First-principles data

r2SCAN+rVV10, from the optical spectrum predicts that orthorhombic Ti2AlSi3 [Amm2, #38] has a plasma frequency ωp of the free electrons of 3.40 eV.
r2SCAN predicts that trigonal LaPtI [P-3m1, #164] has a formation enthalpy of -1.49 eV/atom.